formula  symmetry  case  functional  remark  result
bare Ir(111)  -  C atom (in C2H5; bonded to 2 H and C, and to Ir of the surface; one of 2 alike) of the adsorbed product of the step ZnEt* → Zn* + Et* (earlier: ZnEt2 dissociates at its bond to Et), coverage 0.98 per nm²  RPBE ΔSCF on r²SCAN+rVV10 geometries  not checked against measurements; the product may have lower forms  shift in carbon 1s binding energy from that of C bonded to 3 H and C in diethylzinc (DEZ) vapor, once the pre-adsorption surface work function is added -1.93 eV
BaPd2Sb2  P4/nmm  r2SCAN structure  r²SCAN + SOC  -  average Fermi velocity 5.51 ×10⁵ m/s
C at the Σ11 [11̄0] symmetric tilt grain boundary with (332) boundary plane in fcc Cu  -  interstitial solute, N/A = 3.34 nm⁻²  r²SCAN + Landauer transport  this method missed its lab check on pure metals' clean boundaries; may not be converged  impurity-induced excess boundary resistance (resistance × area) 0.188 fΩ m²; AR 0.371 fΩ m²; mean reflection coefficient for electrons 29.4 %; Landauer conductance divided by cross-sectional area 0.7926 ×10¹⁵ S/m²
clean α-Al₂O₃(0001) slab  -  C atom (in C5HF6O2; bonded to H and 2 C) of reacted hexafluoroacetylacetone (enol) (split into C5HF6O2 (on Al) and H (on O)), coverage = 0.73/nm2  r²SCAN+rVV10  other products may be lower  carbon–hydrogen bond length 1.08 angstrom; shortest C-C bond distance 1.39 angstrom; longest C–C bond 1.40 angstrom; vertical offset Δz from the highest non-H atom of the pre-adsorption surface 3.2 angstrom
InGaZnO₄ with an amorphous structure  -  O atom (bonded to 2 In and 2 Zn; 3.52 Å from the defect) at an O vacancy holding one H (charge +1; as H on metal; the missing O was bonded to 2 In, 1 Ga and 1 Zn; nearest metals Ga at 1.7 Å, In at 2.4 Å, Zn at 2.6 Å, In at 2.8 Å and Zn at 3.2 Å)  HSE06 on r²SCAN geometries  such values missed their lab check; a learned potential made the glass  ¹⁷O quadrupole coupling constant (C_Q) -3.31 MHz
a-InGaZnO (In:Ga:Zn = 3:1:2)  -  Ga atom (bonded to 4 O at 1.83 to 1.90 Å) (the lower in coupling of 2 such), melt-quench model no. 7, without defects  LAK on r²SCAN geometries  such values missed their lab check; a learned potential made the glass  ⁷¹Ga quadrupolar coupling constant C_Q 12.7 MHz
intermediate 2 of the SiH₂(OH)-GeH₃ + HF₂⁻ reaction in water (Si–Ge scission, cluster model of SiGe)  -  3 further explicit waters, etchant at 1 mol/L, associative path; at this point: with the bond broken and a new group on the center  ωB97M-V/SMD//B3LYP-D4  -  intrinsic atomic orbital (IAO) charge on the Si center 1.44 e; IAO charge on the leaving Ge -0.38 e; new-bond Si–F Wiberg index 0.60
isolated neutral Ni–Re atom pair  -  lowest-energy electronic solution found, vs. two non-interacting atoms  scalar-relativistic PBE0  not checked against measurements; lacks spin-orbit coupling, which matters here  two-body interaction energy at 1 Å separation 138.9 eV; two-body interaction energy at 1.1 Å separation 83.04 eV; two-body interaction energy at 1.2 Å separation 49.78 eV; two-body interaction energy at 1.3 Å separation 29.84 eV; two-body interaction energy at 1.4 Å separation 17.81 eV; two-body interaction energy at 1.5 Å separation 10.14 eV